First-principles data

Crystal, Symmetry, System, Functional, Result
Na5Mg10In4GaTe20, P21, (102) surface, r²SCAN+rVV10, surface energy 0.36 J/m²
LaY2SiO5N, #36, -, r2SCAN meta-GGA, E_f -3.30 eV/atom